According to rev-vdW-DF2, RhOCp adsorbed on Rh(211) (remark: a bond is so stretched that an adsorbate may be little more than its pieces) has a shortest Rh(adsorbate)–Rh(surface) bond length of 2.59 Å, a minimum bond length from adsorbed-species carbon to surface rhodium of 2.15 Å, a minimum bond length from adsorbed-species oxygen to surface rhodium of 2.00 Å, a longest carbon-carbon bond length in the adsorbate of 1.49 Å and a rhodium–oxygen bond length in the adsorbate of 1.99 Å.